Computed values

r2SCAN meta-GGA gives rhombohedral Cu₆MnSb₆SiF₄₂ [R-3, no. 148] an enthalpy of formation of -2.32 eV per atom.
r2SCAN meta-GGA gives orthorhombic Cs₂NdTbTe₄ [Pmma, no. 51] a K0 of 28 GPa.
r2SCAN meta-GGA predicts that monoclinic Mn₅O₈ [C2/m, no. 12] has a K0 of 161 GPa.
HSE06 hybrid DFT predicts that Li4ZnWO6 [C2/m] has a theoretical lowest direct bandgap of 4.02 eV, a density of 5.79 g cm⁻³ and an energy relative to competing phases of 47 meV atom⁻¹.
r²SCAN+rVV10 gives the (102) tetragonal Ag₂GaAlTe₄ surface [I-4, no. 82] a γ_surf of 0.46 J/m2.
r2SCAN meta-GGA gives a (110) slab of cubic Rb(As₄O₆)(BF₄) [F-43m, no. 216] an ionization energy of 7.83 eV.
r²SCAN+rVV10 gives rhombohedral InSnTe₂ [R-3m, no. 166] a density of 6.62 g cm⁻³, an energy relative to competing phases of 40 meV atom⁻¹, a cohesive energy Ec of 3.10 eV per atom and a density of states at the Fermi level of 0.43 per eV per atom.
r2SCAN meta-GGA predicts that orthorhombic YSc₂O₄ [Cmcm, no. 63] has a density of 4.86 g cm⁻³, an energy relative to competing phases of 32 meV atom⁻¹, a cohesive energy Ec of 7.01 eV per atom and a density of states at the Fermi level of 0.14 per eV per atom.